Computed values

With r2SCAN on r2SCAN+rVV10 geometries, we obtain for the adsorbed product of the step Mg-O-H* + HfCl4 → Mg-O-HfCl3* + HCl (earlier: MgCp2 binds at O-H and loses Cp as CpH, then H2O replaces the grafted group's Cp with OH, releasing CpH) on α-cristobalite SiO2(101) surface with 4.9 single silanol groups per nm² (coverage 0.61 per nm²) (remark: the product may have lower forms) a ΔE_vac (adsorbate-covered minus adsorbate-free surface) of 0.29 eV. Calculations on reacted CF2 (turned into CH2F2O (with H2O from the slab, with no bond to the surface)) on a-Al2O3 with OH coverage of 7.2 nm⁻² (coverage 0.90 per nm²) with r2SCAN on r2SCAN+rVV10 geometries (remark: one small patch, and a learned potential made the glass; the surface is metastable, as it has a lower form; other products may be lower) yield a ΔE_vac (adsorbate-covered minus adsorbate-free surface) of -0.24 eV. With r2SCAN on r2SCAN+rVV10 geometries, we obtain for intact adsorbed AlEt3 on bare monoclinic HfO2(-111) (coverage 0.76 per nm²) a ΔE_vac (adsorbate-covered minus adsorbate-free surface) of -0.05 eV. With r2SCAN on r2SCAN+rVV10 geometries, we obtain for intact adsorbed N2H4 on a-InGaZnO4 with OH coverage of 6.9 nm⁻² (coverage 0.86 per nm²) (remark: one small patch, and a learned potential made the glass; the surface is metastable, as it has a lower form) a ΔE_vac (adsorbate-covered minus adsorbate-free surface) of -0.01 eV. With r2SCAN on r2SCAN+rVV10 geometries, we obtain for the adsorbed product of the step O-H* + MoO2Cl2 → O-MoO2Cl* + HCl on Si(100)-2×1 surface saturated with H–Si–Si–OH dimers, all oriented the same way within a row (coverage 0.85 per nm²) (remark: the product may have lower forms) a ΔE_vac (adsorbate-covered minus adsorbate-free surface) of 0.42 eV.